We ran MPB, on r2SCAN with the gap of HSE06 on Cd2ZnS3 (space group Imm2) and found that its least pitch of two waveguides at 1550 nm is 1865 nm. When KGaPH (space group P3m1, no. 156) is calculated with MPB, on r2SCAN with the gap of HSE06, the least pitch of two waveguides at 1550 nm is 1587 nm. When YGaTe2 (space group P21/m, no. 11) is calculated with MPB, on r2SCAN+rVV10 with the gap of HSE06, the least pitch of two waveguides at 1550 nm is 796 nm. When CuGaSiSe4 (space group I-4, no. 82) is calculated with MPB, on r2SCAN with the gap of HSE06, the least pitch of two waveguides at 1550 nm is 1485 nm.